First-principles data

compound & symmetry & system & method & remark & result \\
\hline
*CH$_{2}$NH → *CHNH + *H on the Al/Ru-terminated RuAl(110) facet & - & - & optB88-vdW//rev-vdW-DF2 & the same calculation in rev-vdW-DF2 missed its lab check & transition-state energy relative to the adsorbed reactant 0.05 eV; energy of the activated complex relative to the reactant in the gas phase -1.75 eV \\
reaction Ti(N(CH3)2)2Cl2* → Ti(N(CH3)2)2Cl* + Cl* on Si-terminated C49-TiSi2(021) (axes a < c < b) & - & - & harmonic transition-state theory on RPBE//rev-vdW-DF2 & no saddle, as the path falls straight to the products; the reactant is unbound in this method, so this means little & log10(k$_{f}$/s⁻¹) at 200 °C 9.3; log10(k$_{f}$/s⁻¹) at 300 °C 9.8; log10(k$_{f}$/s⁻¹) at 400 °C 10.2 \\
InAl3As4 & P-43m & Fe on Al's site, an ordered alloy & HSE06 & this method missed its lab check on levels & no-phonon line energy for electron trapping by the defect in charge state 0 1.50 eV; Franck–Condon shift for electron capture at charge 0 0.12 eV; PL band maximum ħω_max for radiative capture of a CBM electron in charge state 0 1.38 eV; photoluminescence linewidth at 300 K for recombination of a conduction-band electron with the defect in charge state 0 0.19 eV \\
gaseous RhH2Cl & - & - & ωB97X-D3(BJ) & - & electric dipole magnitude 3.88 D \\
aqueous [TiCl4(OH)(H2O)]²⁻ & - & octahedral, doublet & ωB97M-V/SMD//B3LYP-D4 with 12 explicit outer waters & - & combined IAO charge of all outer-sphere H2O molecules -0.35 e \\
amorphous In-Ga-Zn oxide (In:Ga:Zn = 10:1:1) & - & Ga atom (neighbours O at 1.85, 1.89 and 1.92 Å; H at 1.56 Å; nearest metal In at 3.05 Å; 1.56 Å from the defect) at an O vacancy holding one H (charge 0; as H on metal; the missing O was bonded to 2 In and 1 Ga; nearest metals In at 2.1 Å, Ga at 2.2 Å, In at 2.4 Å, Zn at 3.8 Å and In at 3.9 Å) & r2SCAN & not checked against measurements; a learned potential made the glass; it may ionize in a larger cell; this method's Ga and In couplings were 30 to 70% too small in two measured radicals; the isotropic part lacks core polarization; this form is never the stable one in HSE06 & Fermi contact term of the ⁶⁹Ga nucleus 98.0 MHz; smallest-magnitude ⁶⁹Ga A-tensor principal value 91.0 MHz; intermediate-magnitude principal value of the ⁶⁹Ga hyperfine tensor 93.0 MHz; gallium-69 principal hyperfine parameter A of largest magnitude 111 MHz \\
diffusion of the pair of substitutional S and a vacancy on Si sites along the coincidence interface of tetragonal MoSi2(110) with N-terminated WC-type TaN(0001) & - & 4:9 surface unit cells, twist angle 0.1°, in-plane strain in TaN of 2.8% and 2.5% & RPBE & the same calculation in r2SCAN missed its lab check; an idealized interface & segregation energy relative to the same defect in bulk MoSi$_{2}$ (negative = favourable) -1.27 eV \\
a shorted capacitor of wurtzite Ga0.67Sc0.33N (0001) between V-ended VN(111) electrodes & - & 8 cation planes thick, ordered alloy with zigzag chains of the rarer cation, rock-salt VN strained to fit the film, single domain & spin-polarized r²SCAN+rVV10 on geometries relaxed without spin & the same calculation in r2SCAN+rVV10 missed its lab check; an interface reacted; rough, as the potential in the film isn't linear; includes any change in the interface's bonding & change in electron barrier height on polarisation reversal (pointing away from the electrode minus towards it) -0.04 eV \\